LAK on r2SCAN geometries predicts that an O atom (bonded to 3 Ga; 3.73 Å from the defect) at interstitial H (charge -1; as H on metal; nearest metals Ga at 1.6 Å, Ga at 2.3 Å, Ga at 2.6 Å, Ga at 3.0 Å and Ga at 3.2 Å) in non-crystalline Ga-Zn oxide of metal composition Ga:Zn = 5:1 (remark: such values missed their lab check; a learned potential made the glass; usually not the lowest form at this charge) has a C_Q(¹⁷O) of 3.81 MHz.

PBEsol ΔSCF on HSE06 geometries gives an N atom (bonded to 3 Ga at 1.84 to 1.86 Å; 2.6 Å from the defect's centre; 0.9 Å into the GaN from the interface at the N face (000-1) of GaN) at interstitial H (charge -1; 1.0 Å into the amorphous Si3N4 from the interface at the N face (000-1) of GaN) in a stack of slab of GaN with Si3N4-covered polar faces (remark: atoms' shifts narrowly missed their lab check; one small model of the interface) a N 1s XPS chemical shift relative to the average binding energy inside defect-free GaN of -1.42 eV, a nitrogen 1s chemical shift excluding final-state screening, referred to the average photoemission line inside the GaN without the defect of -1.51 eV and a final-state shift ΔE_fin(N 1s) relative to the defect-free GaN interior mean of 0.09 eV.